## Ti7CdC6H2 (R-3m)
DFT-LDA results
magnetic moment: 0.0 μB per atom

## 8H-SiC (P63mc)
r²SCAN+rVV10 results
shear modulus: 203 GPa
Young's modulus: 470 GPa
experiment: SiC (phase not stated): shear modulus 192 GPa (ceramic, armour-grade tile, density 3.154 g/cm3, ultrasonic); SiC (α, P63mc): Young's modulus 414 GPa (ceramic)

## CdIn4As4Te (C2/m), (001) surface
r²SCAN+rVV10 results
surface energy: 0.4 J/m²

## hexagonal (H3O)3(NO2)(NO3)4 (P63)
r²SCAN+rVV10 results
bulk modulus: 17 GPa